Q: What does HISS give for V_O containing one H in amorphous In_3Al_1Zn_2O_x (over 12 sampled electron-trap-capable sites, E_C − E_F = 0 eV) (remark: a learned potential made the glass; not checked against measurements)?
A: The percentage of sites favoring the +1 charge state energetically is 100 %.

Q: What does DD-PBE0 give for V_O containing one H in amorphous In_1Sn_1Zn_1O_x (over 12 sampled electron-trap-capable sites, E_C − E_F = 0 eV) (remark: a learned potential made the glass; not checked against measurements)?
A: The percentage of sites favoring the +1 charge state energetically is 92 % and the percentage of sites favoring the -1 charge state energetically is 8 %.

Q: What does DD-PBE0 give for interstitial H in non-crystalline In-Sn oxide of metal ratio In:Sn = 1:1 (over 12 sampled electron-trap-capable sites, E_C − E_F = 0 eV) (remark: a learned potential made the glass; not checked against measurements)?
A: The percentage of sites favoring the +1 charge state energetically is 100 %.

Q: What does HISS give for H_i in a-InGaSnZnO (In:Ga:Sn:Zn = 2:1:1:2) (over 18 sampled electron-trap-capable sites, E_C − E_F = 0 eV) (remark: a learned potential made the glass; not checked against measurements)?
A: The percentage of sites favoring the +1 charge state energetically is 89 % and the percentage of sites favoring the -1 charge state energetically is 11 %.